In4Au2La [Pnma] by r²SCAN → modulus of elasticity in shear 31.4 GPa, elastic modulus 83.0 GPa, Poisson's coefficient ν 0.32, density ρ 10 g/cc, bulk modulus under hydrostatic loading 76.8 GPa, universal anisotropy index A^U 0.35
V3MnO8 [Cm] by r2SCAN+U → modulus of elasticity in shear 61.2 GPa, elastic modulus 161 GPa, Poisson's coefficient ν 0.32, density ρ 4.03 g/cc, bulk modulus under hydrostatic loading 143 GPa, universal anisotropy index A^U 0.55
NiAu2AlO6 [C2/c] by r2SCAN+U → modulus of elasticity in shear 71.8 GPa, elastic modulus 188 GPa, Poisson's coefficient ν 0.31, density ρ 8.68 g/cc, bulk modulus under hydrostatic loading 151 GPa, universal anisotropy index A^U 2.4
BaCa2(AsO4)2 [R-3] by r²SCAN → modulus of elasticity in shear 37.6 GPa, elastic modulus 98.7 GPa, Poisson's coefficient ν 0.31, density ρ 4.68 g/cc, bulk modulus under hydrostatic loading 88.1 GPa, universal anisotropy index A^U 1.5
Ge2AsTe3 [Immm] by r2SCAN+rVV10 → modulus of elasticity in shear 22.4 GPa, elastic modulus 59.6 GPa, Poisson's coefficient ν 0.33, density ρ 6.52 g/cc, bulk modulus under hydrostatic loading 59.7 GPa, universal anisotropy index A^U 3.7
Cu3CaP2 [C2/m] by r²SCAN → modulus of elasticity in shear 52.5 GPa, elastic modulus 134 GPa, Poisson's coefficient ν 0.28, density ρ 5.40 g/cc, bulk modulus under hydrostatic loading 100 GPa, universal anisotropy index A^U 0.20
ordered Ta1.5Nb0.5InC [P3m1] by r²SCAN → modulus of elasticity in shear 109 GPa, elastic modulus 274 GPa, Poisson's coefficient ν 0.25, density ρ 11.8 g/cc, bulk modulus under hydrostatic loading 183 GPa, universal anisotropy index A^U 0.10
PdMo5V6 [Immm] by r²SCAN → modulus of elasticity in shear 91.3 GPa, elastic modulus 242 GPa, Poisson's coefficient ν 0.33, density ρ 8.67 g/cc, bulk modulus under hydrostatic loading 233 GPa, universal anisotropy index A^U 0.58
AlPt4MgSc2 [P4/mmm] by r²SCAN → modulus of elasticity in shear 47.1 GPa, elastic modulus 129 GPa, Poisson's coefficient ν 0.36, density ρ 11.8 g/cc, bulk modulus under hydrostatic loading 158 GPa, universal anisotropy index A^U 2.9
Zn2Ir [Cmcm] by r²SCAN → modulus of elasticity in shear 74.0 GPa, elastic modulus 195 GPa, Poisson's coefficient ν 0.32, density ρ 13.1 g/cc, bulk modulus under hydrostatic loading 182 GPa, universal anisotropy index A^U 0.38
AlNiMg [Pnma] by r²SCAN → modulus of elasticity in shear 31.7 GPa, elastic modulus 85.5 GPa, Poisson's coefficient ν 0.35, density ρ 4.05 g/cc, bulk modulus under hydrostatic loading 91.1 GPa, universal anisotropy index A^U 4.0
KCO2N5 [P21/c] by r²SCAN → modulus of elasticity in shear 5.2 GPa, elastic modulus 14.0 GPa, Poisson's coefficient ν 0.34, density ρ 2.01 g/cc, bulk modulus under hydrostatic loading 13.3 GPa, universal anisotropy index A^U 4.7
Rh5Ni2Cr [I4/mmm] by r²SCAN → modulus of elasticity in shear 128 GPa, elastic modulus 324 GPa, Poisson's coefficient ν 0.27, density ρ 11 g/cc, bulk modulus under hydrostatic loading 232 GPa, universal anisotropy index A^U 0.47
GaAuNb [P21/m] by r²SCAN → modulus of elasticity in shear 53.9 GPa, elastic modulus 144 GPa, Poisson's coefficient ν 0.34, density ρ 11.8 g/cc, bulk modulus under hydrostatic loading 147 GPa, universal anisotropy index A^U 0.38
Mg3Si6P8 [P4332] by r²SCAN → modulus of elasticity in shear 34.2 GPa, elastic modulus 85.3 GPa, Poisson's coefficient ν 0.25, density ρ 2.26 g/cc, bulk modulus under hydrostatic loading 56.4 GPa, universal anisotropy index A^U 0.27
Y2NiPd3Ge4 [P-4m2] by r²SCAN → modulus of elasticity in shear 26.1 GPa, elastic modulus 73.2 GPa, Poisson's coefficient ν 0.40, density ρ 7.90 g/cc, bulk modulus under hydrostatic loading 123 GPa, universal anisotropy index A^U 1.4
Sr3Al2SbO9 [P-3m1] by r²SCAN → modulus of elasticity in shear 107 GPa, elastic modulus 265 GPa, Poisson's coefficient ν 0.24, density ρ 5.60 g/cc, bulk modulus under hydrostatic loading 173 GPa, universal anisotropy index A^U 0.15
Ti4Ru3Ir [Pmmm] by r²SCAN → modulus of elasticity in shear 112 GPa, elastic modulus 291 GPa, Poisson's coefficient ν 0.29, density ρ 9.84 g/cc, bulk modulus under hydrostatic loading 234 GPa, universal anisotropy index A^U 0.16
Cu2Ir [C2/m] by r²SCAN → modulus of elasticity in shear 79.7 GPa, elastic modulus 213 GPa, Poisson's coefficient ν 0.33, density ρ 14.1 g/cc, bulk modulus under hydrostatic loading 211 GPa, universal anisotropy index A^U 2.1
La2MgPd3Sn4 [P-4m2] by r²SCAN → modulus of elasticity in shear 30.8 GPa, elastic modulus 82.7 GPa, Poisson's coefficient ν 0.34, density ρ 7.78 g/cc, bulk modulus under hydrostatic loading 86.7 GPa, universal anisotropy index A^U 0.51
CuNiLa [P-6m2] by r²SCAN → modulus of elasticity in shear 14.6 GPa, elastic modulus 41.4 GPa, Poisson's coefficient ν 0.42, density ρ 7.29 g/cc, bulk modulus under hydrostatic loading 79.8 GPa, universal anisotropy index A^U 1.3
GaCuTi [P63/mmc] by r²SCAN → modulus of elasticity in shear 82.9 GPa, elastic modulus 206 GPa, Poisson's coefficient ν 0.25, density ρ 6.98 g/cc, bulk modulus under hydrostatic loading 133 GPa, universal anisotropy index A^U 0.10
Mg23Gd6C [Fm-3m] by r²SCAN → modulus of elasticity in shear 26.7 GPa, elastic modulus 66.1 GPa, Poisson's coefficient ν 0.24, density ρ 3.47 g/cc, bulk modulus under hydrostatic loading 42.1 GPa, universal anisotropy index A^U 0.75
AgNi2Y2 [Cmmm] by r²SCAN → modulus of elasticity in shear 25.5 GPa, elastic modulus 69.5 GPa, Poisson's coefficient ν 0.36, density ρ 6.87 g/cc, bulk modulus under hydrostatic loading 82.7 GPa, universal anisotropy index A^U 0.57